Calculated properties

DD-PBE0 on HSE06 geometries predicts that C on Si's site next to interstitial C in 4H-SiC (P63mc) (4H polytype, charge +1, spin 1/2, on the quasi-cubic site of Si, about Cs symmetry) has a total carbon spin population of 0.80 electrons and a total silicon spin population of 0.20 electrons.

DD-PBE0 on HSE06 geometries gives Mn on C's site in C (Fd-3m) (charge 0, spin 1/2, about D2d symmetry) a total carbon spin population of -0.04 electrons and a total manganese spin population of 1.04 electrons.